| crystal | symmetry | functional | ΔHf [eV atom⁻¹] |
|---|---|---|---|
| monoclinic MnGe3Te4 | Pm, #6 | r2SCAN+rVV10 | -0.15 |
| Na4SnGe2S6 | C2 | DFT-r2SCAN | -0.95 |